Simulation summary

gaseous MoOF3, name: trifluorooxomolybdenum / binary-encounter-Bethe (BEB) theory on G0W0 levels//ωB97X-D3(BJ) (remark: not checked against measurements) / 70 eV total electron ionisation (EI) cross-section 8.54 Å² / 100 eV total electron ionisation (EI) cross-section 9.10 Å² / 200 eV total electron ionisation (EI) cross-section 8.27 Å² / 500 eV total electron ionisation (EI) cross-section 5.43 Å² / 1000 eV total electron ionisation (EI) cross-section 3.45 Å²
gaseous WH2F3, name: trifluorodihydridotungsten / binary-encounter-Bethe (BEB) theory on G0W0 levels//ωB97X-D3(BJ) (remark: not checked against measurements) / 70 eV total electron ionisation (EI) cross-section 8.66 Å² / 100 eV total electron ionisation (EI) cross-section 9.00 Å² / 200 eV total electron ionisation (EI) cross-section 7.94 Å² / 500 eV total electron ionisation (EI) cross-section 5.10 Å² / 1000 eV total electron ionisation (EI) cross-section 3.21 Å²
cubic (zinc-blende) ZnS(110) with H2S adsorbed two-thirds molecularly and one-third dissociatively as SH and H, at one molecule per surface Zn site, band of the S-H stretch of weakly hydrogen-bonded SH2 bonded to Zn (the highest in wavenumber of 3 such; one mode per cell) at the reacting site before the step S-H* + SiMe3(NMe2) → S-SiMe3* + HNMe2, cell covering 1.2 square nanometres / rev-vdW-DF2 / vibrational frequency in the harmonic approximation 2323 cm-1
bond-switch-generated a-SiO2 of normal density, one HCl molecule, at one cell's bottleneck, in a ring of 7 Si and 7 O atoms, centred 2.13 Å from the nearest atom of the undisturbed glass, closest contact H to O 1.65 Å / PBE0-D3(BJ) on r²SCAN+rVV10 geometries (remark: not checked against measurements; the glass is a bond-switching model) / permeation barrier (highest point on the lowest-barrier path through the glass, relative to the free gas) 1.42 eV / energy barrier for diffusion along the easiest path through the glass (highest point minus lowest-energy site) 1.88 eV
Al7BN8 (Cm), Re on Al's site, an ordered alloy, on the 4b site with 4 N neighbours at a mean 1.90 Å / r²SCAN with HSE06 band edges / zero-phonon line for electron capture in charge state +2 2.58 eV / relaxation energy for electron capture in charge state +2 0.66 eV / mean phonon energy ħω for electron capture at q = +2 85 meV / HR factor S, lower limit (e⁻ capture, charge state +2) 7.7 / classical electron capture barrier for charge state +2 1.40 eV / free-to-bound emission linewidth at 300 K (electron capture in charge state +2) 0.58 eV
molybdenum solute at the Σ3[1-10](111) symmetrical tilt grain boundary in body-centered cubic tungsten, one segregated atom for every 0.70 nm² of boundary / DFT-r2SCAN (remark: not checked against measurements) / solute energy at the fracture surface, left in place after cleavage, relative to substitutional solution in bulk W (negative = segregates) -0.12 eV
wurtzite AlN (P6_3mc), defect pair of Ge at the Al position and Hf at the Al position (Ge(Al)–Hf(Al)), charge +1, spin 1/2, about C1 symmetry, nucleus: N with 2 Al at 1.87 to 1.88 Å, 1 Ge at 1.94 Å and 1 Hf at 2.05 Å, 1.94 Å from the atom with the most spin / r²SCAN on HSE06 geometries (remark: this charge is never the stable one; in a test radical the isotropic part was over 25% off the all-electron value) / ¹⁴N isotropic hyperfine coupling constant 39.3 MHz / nitrogen-14 anisotropic hyperfine parameter (A∥ − a)/2 5.60 MHz
surface reaction CH3_ads → CH2_ads + H_ads on CoSi2(110), Co/Si termination / optB88-vdW//rev-vdW-DF2 (remark: the same calculation in rev-vdW-DF2 missed its lab check) / activation energy (Ea) relative to the adsorbed reactant state 0.70 eV
wurtzite GaN with Ca on 8.33% of the cation sites and Ti on 8.33% of the cation sites, (0001) film at 0% biaxial strain, one quasi-random Ga40Ca4Ti4N48 cell / DFT-PBEsol (remark: not checked against measurements) / cell length a 3.242 Å / lattice parameter c 5.210 Å
a-InZnO (In:Zn = 5:1), O atom (bonded to 3 In and 1 Zn; 3.08 Å from the defect) at an O vacancy holding two H (charge 0; as two H on metals; the missing O was bonded to 3 In; nearest metals In at 1.8 Å, In at 2.2 Å, In at 2.3 Å, In at 3.1 Å and In at 3.3 Å) / DFT-r2SCAN (remark: not checked against measurements; a learned potential made the glass; includes a lasting rearrangement of the glass; with the core hole its sign may differ) / initial-state O 1s core-level binding energy shift relative to the O average in the defect-free film 0.43 eV / ΔEB(O 1s, initial state) with respect to the same site in the defect-free cell 0.11 eV
polar orthorhombic (Pca21) Hf0.5Zr0.5O2 with Sr on 6.25% of the cation sites and compensating vacancies on 3.12% of the O sites, (001) film at -2% biaxial strain, one quasi-random Hf15Zr15Sr2O62 cell, uniform polarization reversal with the polar and spacer layers swapping roles / DFT-PBEsol (remark: the same calculation in r2SCAN+rVV10 missed its lab check; real films switch at far lower fields) / theoretical intrinsic coercivity from the steepest slope of the polarization-reversal path, forward 7.0 MV/cm / intrinsic coercive field from max. dE/dP along the path, backward switching 1.5 MV/cm
near-interface C interstitial in nitrided SiO2/4H-SiC on the polar faces, 5.6 Å into the amorphous SiO2 from interface 1, the Si face, (0001), of 4H-SiC against nitrided SiO2, bonded to 1 O + 1 Si at charge +2, bonded to 1 O + 2 Si at charge -1 / DFT-r2SCAN (remark: one site in one model; includes a wider rearrangement of the stack; not converged with the cell's size; the same calculation in HSE06 missed its lab check) / effective correlation energy U (negative for negative-U behavior), charge state +1 1.08 eV
polar Pca2₁ phase of HfO2 with 6.25 cat.% Al and 6.25 cat.% Nb, film orientation (001), -2% biaxial strain, single quasi-random Hf28Al2Nb2O64 supercell, lowest unconstrained path located for switching 32 formula units / r²SCAN+rVV10 / volume per cation at the transition state 31.88 Å^3 / theoretical band-gap energy (at the transition state) 3.56 eV
TaN (P-62m), ε structure, shear loading along [2-1-10] on (01-10), remaining stress components relaxed to zero / DFT-r2SCAN / lowest phonon frequency on a small supercell's q-grid at shear strain γ = 24.5% (zone-center acoustic modes omitted, negative for an unstable mode) 2.58 THz
XeF2 on an otherwise clean Ta(110) surface, coverage 0.81 per nm², reacted: split into Xe (unbound) and 2 × F (on Ta), 2 Xe-F bonds opened / vdW-DF2 (remark: the same calculation in r2SCAN+rVV10 missed its lab check) / reactive adsorption energy from the gas (negative if exothermic) -8.00 eV
Ge (Fd-3m), ordered alloy with indium at a site fraction x = 1/16 on the germanium sublattice, charge-neutral Ge15In cell with F-43m symmetry, under [111] uniaxial tensile stress, remaining stresses zero / DFT-r2SCAN / E_strain at tensile strain ε = 15% 157.9 meV/atom / E_strain at tensile strain ε = 17.5% 203.2 meV/atom / E_strain at tensile strain ε = 20% 247.7 meV/atom